InSb (indium monoantimonide) (#187) / rev-vdW-DF2 / density of states within about 0.2 eV of the Fermi level 0.534 states/eV per atom / mean Fermi velocity 10.33 10⁵ m/s
CaAu5Si2 (Immm), +1% uniaxial strain along [010], other dimensions held / DFT (LDA) / density of states within about 0.2 eV of the Fermi level 0.316 states/eV per atom
ZnPbTi4N2 (#187) / WC / density of states within about 0.2 eV of the Fermi level 0.617 states/eV per atom
Pt7Cu (#225), -1% uniaxial strain along [111] / DFT (r2SCAN) / density of states within about 0.2 eV of the Fermi level 1.170 states/eV per atom / energy relative to the unstrained cell 1.185 meV/atom / uniaxial stress, positive in tension -2.590 GPa
Fe5Ga2Si (#139) / DFT (PBEsol) / density of states within about 0.2 eV of the Fermi level 0.721 states/eV per atom / spin polarisation near the Fermi level 51.52 % / largest spin moment on one atom 2.127 μB
Zr4MoCo (I422) / DFT (PBEsol) / density of states within about 0.2 eV of the Fermi level 1.232 states/eV per atom
TaCo4Cu (#216), +3% biaxial strain in the (001) plane / DFT (r2SCAN) / density of states within about 0.2 eV of the Fermi level 0.967 states/eV per atom / spin polarisation near the Fermi level -52.25 % / largest spin moment on one atom 1.565 μB
LuCuSn2 (#129) / HISS+SOC (remark: doubtful) / density of states within about 0.2 eV of the Fermi level 0.308 states/eV per atom
Cs2CuCl3Br (#107) / EV93 / density of states within about 0.2 eV of the Fermi level 0.519 states/eV per atom
Al3NbMo4 (#123), -1.5% biaxial strain in the (100) plane, other dimensions held / mTASK / density of states within about 0.2 eV of the Fermi level 0.508 states/eV per atom
Ti2Rh (#139) / vdW-DF3-opt2 / density of states within about 0.2 eV of the Fermi level 0.489 states/eV per atom / mean Fermi velocity 4.011 10⁵ m/s
FeNi2Au (#166) / DFT (LDA) / density of states within about 0.2 eV of the Fermi level 0.979 states/eV per atom / mean Fermi velocity 3.364 10⁵ m/s / spin polarisation near the Fermi level -65.55 % / largest spin moment on one atom 2.777 μB
inverse perovskite Sc3InN, +1.2% biaxial strain in the (111) plane / DFT (r2SCAN) / density of states within about 0.2 eV of the Fermi level 0.493 states/eV per atom / energy relative to the unstrained cell 3.874 meV/atom / mean in-plane stress, positive in tension 3.003 GPa
In3GaTe3Se (Cm) / DFT (PBEsol) / density of states within about 0.2 eV of the Fermi level 0.420 states/eV per atom
Pb3CGe2 (#44), at 6 GPa / DFT (r2SCAN) / density of states within about 0.2 eV of the Fermi level 0.128 states/eV per atom
Ir4CuZnGa2 (#123) / rMS-RPBEl / density of states within about 0.2 eV of the Fermi level 0.617 states/eV per atom